KYCo2O5 (P4/mmm) by r2SCAN+U+rVV10 fit to orders, Monte Carlo → T_N from exchange constants fitted to spin-configuration energies 864 K
Fe3O2F5 (Cmmm) by r2SCAN+U fit to orders, Monte Carlo → T_N from exchange constants fitted to spin-configuration energies 538 K
LiCoO2 (Pna21), transition: Néel by r2SCAN+U fit to orders, Monte Carlo → T_N from exchange constants fitted to spin-configuration energies 323 K
CoCr3O6 (R-3), transition: Néel by r2SCAN+U fit to orders, Monte Carlo → T_N from exchange constants fitted to spin-configuration energies 200 K
MnFeVO5 (C2/c), transition: Néel by r2SCAN+U fit to orders, Monte Carlo → T_N from exchange constants fitted to spin-configuration energies 147 K
Rb2Fe4O7 (P-31m) by r2SCAN+U fit to orders, Monte Carlo → T_N from exchange constants fitted to spin-configuration energies 714 K
CrSCl (Pmma), transition: Néel by r2SCAN+rVV10 fit to orders, Monte Carlo → T_N from exchange constants fitted to spin-configuration energies 284 K
ZnNi2Co2O5 (R-3m) by r2SCAN+U fit to orders, Monte Carlo → T_N from exchange constants fitted to spin-configuration energies 261 K
BaMnSbAs (Imm2), transition: Néel by r2SCAN fit to orders, Monte Carlo → T_N from exchange constants fitted to spin-configuration energies 337 K
VO (Cmcm), transition: Néel by r2SCAN fit to orders, Monte Carlo → T_N from exchange constants fitted to spin-configuration energies 1161 K
CrMoF6 (P21/c) by r2SCAN+U fit to orders, Monte Carlo → T_N from exchange constants fitted to spin-configuration energies 34 K
RaBaFe4O8 (P312), transition: Néel by r2SCAN+U fit to orders, Monte Carlo → T_N from exchange constants fitted to spin-configuration energies 856 K
MnFe2O3(OH)3 (Pmn21), transition: Néel by r2SCAN+U fit to orders, Monte Carlo → T_N from exchange constants fitted to spin-configuration energies 331 K
MnCl2 (Pnnm), transition: Néel by r2SCAN+U+rVV10 fit to orders, Monte Carlo → T_N from exchange constants fitted to spin-configuration energies 105 K [measured: MnCl2 (R-3m): Néel temperature = 1.9 K (susceptibility peak)]
rock-salt MnO (Fm-3m), transition: Néel by r2SCAN fit to orders, Monte Carlo → T_N from exchange constants fitted to spin-configuration energies 158 K [measured: Néel temperature = 124 K (rock salt, neutron diffraction)]
perovskite NaNiF3 by r2SCAN+U fit to orders, Monte Carlo → T_N from exchange constants fitted to spin-configuration energies 109 K [measured: Néel temperature = 149 K (orthorhombic distorted perovskite)]
Ca3Fe2O5Cl2 (I4/mmm), transition: Néel by r2SCAN+U fit to orders, Monte Carlo → T_N from exchange constants fitted to spin-configuration energies 564 K
MnFe2O2F4 (P42/mnm), transition: Néel by r2SCAN+U fit to orders, Monte Carlo → T_N from exchange constants fitted to spin-configuration energies 350 K
Mn2F5 (C2/m), transition: Néel by PBE+U fit to orders, Monte Carlo → T_N from exchange constants fitted to spin-configuration energies 163 K [measured: Mn2F5 (phase not stated): Néel temperature = 54 K (magnetic measurements)]
FeCrO(PO4) (C2/c), transition: Néel by r2SCAN+U fit to orders, Monte Carlo → T_N from exchange constants fitted to spin-configuration energies 87 K
KPdCrF6 (Pmmm) by r2SCAN+U fit to orders, Monte Carlo → T_N from exchange constants fitted to spin-configuration energies 338 K
Mg3NiO4 (Pm-3m) by r2SCAN+U fit to orders, Monte Carlo → T_N from exchange constants fitted to spin-configuration energies 347 K
FrCo2F7 (P4/mmm) by r2SCAN+U fit to orders, Monte Carlo → T_N from exchange constants fitted to spin-configuration energies 371 K
BaFe2O4 (Ama2), transition: Néel by r2SCAN+U fit to orders, Monte Carlo → T_N from exchange constants fitted to spin-configuration energies 818 K [measured: BaFe2O4 (Cmc21): Néel temperature = 900 K]